Crystal	System	Theory	Remark	Result
an O vacancy near the interface of Al2O3 on Al0.25Ga0.75N(0001)	0.8 Å into the amorphous Al2O3 from interface 1, the Ga face, (0001), of Al0.25Ga0.75N against Al2O3, at a site bonded to 2 Al + 1 Ga	HISS	one site in one model; a metastable level in HSE06; a nearby site is lower; a lower state of another sort isn't counted; a lower structure may be missing; the same calculation in HSE06 missed its lab check	E(+2/+1) − E_V, with E_V of Al₀.₂₅Ga₀.₇₅N 2.91 eV
N vacancy near the interface of Si₃N₄ on the polar faces of Al₀.₂₅Ga₀.₇₅N	amorphous Si₃N₄ on Al₀.₂₅Ga₀.₇₅N(000-1) (N face), interface no. 2, 1.8 Å from the interface into the Si₃N₄, site with 3 Si nearest neighbours	DFT-HSE06	one site in one model; a metastable level; the carrier is trapped on other atoms nearby; this method missed its lab check	E(0/-1) − E_V, with E_V of Al₀.₂₅Ga₀.₇₅N 1.79 eV; trap depth below the Al₀.₂₅Ga₀.₇₅N conduction band edge, 0/-1 transition 1.93 eV; 0/-1 CTL referenced to the VBM of amorphous Si₃N₄ 1.23 eV; separation between the amorphous Si₃N₄ conduction-band edge and the 0/-1 trap level, E_C − E_t 3.21 eV
interstitial H near the interface of SiO₂ on the polar faces of Al₀.₂₅Ga₀.₇₅N	4.8 Å into the Al0.25Ga0.75N from interface 2, the N face, (000-1), of Al0.25Ga0.75N against SiO2, bonded to 1 N at charge +1, bonded to 2 Al + 1 Ga at charge -1	DFT-r2SCAN	one site in one model; a metastable level in HSE06; the same calculation in HSE06 missed its lab check	E(0/-1) − E_V, with E_V of Al₀.₂₅Ga₀.₇₅N 1.38 eV